Calculated properties

epitaxial Ag film lattice-matched in plane to bare cubic TaN(100) by rev-vdW-DF2 (remark: the same calculation in r2SCAN+rVV10 missed its lab check on wetting; a soft, vacancy-free slab, unlike the real crystal; the slab's layers can slide, which moves energies by 0.2 eV) => energy per atom to add monolayer 3 from the unstrained bulk metal -0.02 eV
coherently strained Cu on Au(110) by rev-vdW-DF2 (remark: the same calculation in r2SCAN+rVV10 missed its lab check on wetting; two layers have merged into one denser, buckled layer) => energy per atom to add monolayer 3 from the unstrained bulk metal -0.07 eV
pseudomorphic Pb on clean ZrN(100) by RPBE (remark: the same calculation in r2SCAN+rVV10 missed its lab check on wetting; the program warned about an electronic state) => energy per atom to add monolayer 3 from the unstrained bulk metal 0.09 eV
coherently strained W on Ag(100) by RPBE (remark: the same calculation in r2SCAN+rVV10 missed its lab check on wetting; a layer relaxed to another structure in this method) => energy per atom to add monolayer 3 from the unstrained bulk metal 0.68 eV
coherently strained Ru on Ag(110) by RPBE (remark: the same calculation in r2SCAN+rVV10 missed its lab check on wetting; two layers have merged into one denser, buckled layer; a layer relaxed to another structure in this method) => energy per atom to add monolayer 3 from the unstrained bulk metal 0.31 eV
pseudomorphic Mg on bare cubic TaN(100) by RPBE (remark: the same calculation in r2SCAN+rVV10 missed its lab check on wetting; a soft, vacancy-free slab, unlike the real crystal; the slab's layers can slide, which moves energies by 0.2 eV) => energy per atom to add monolayer 3 from the unstrained bulk metal 0.03 eV